DFT results

## InAl₅N₃As₃ (space group P3m1), 6 GPa
DFT-LDA results
electronic DOS in a window of about ±0.4 eV centered on the Fermi energy: 0.236 states/eV per atom

## Mo2SSe3 (space group P-3m1), P-3m1 order with 5% unlike pairs
PET-OMAD-S (machine-learned potential) results
remark: doubtful: it includes the strain energy of another functional's geometry
ΔE vs. P6̄m2 order: -0.647 meV/atom

## TaNbC₂ (space group R3̄m)
GGA-PBE results
remark: without LO-TO splitting
highest-frequency Γ mode without LO–TO splitting: 659 cm⁻¹

## Co₃SeSn₂Te (space group R3m), (101̄0)-plane biaxial strain: -3%
PET-OMat-S (machine-learned potential) results
E(ε) − E(0): 16.88 meV/atom
average in-plane normal stress (+ tensile, − compressive): -5.346 GPa

## Ba2TiTaO6 (space group P4/mmm), -1% biaxial strain in the (110) plane
MACE-MPA-0 (machine-learned potential) results
E(ε) − E(0): 2.598 meV/atom
average in-plane normal stress (+ tensile, − compressive): -3.096 GPa

## RuBi2 (space group Pnnm)
LAK results
remark: doubtful: the gap is so narrow that the bands may be crossed or inverted
calculated minimum direct band gap: 0.463 eV

## BaCaTi₂O₆ (space group P4/mmm)
WC results
calculated minimum direct band gap: 2.028 eV

## SnSiGeAs₄ (space group P2)
GGA-PBE results
a: 5.440 angstrom
lattice constant b: 11.34 angstrom
lattice parameter c: 5.673 angstrom
volumetric mass density: 4.927 g/cc
⟨d_NN⟩: 2.478 angstrom
cell angle beta (conventional cell): 90.06 °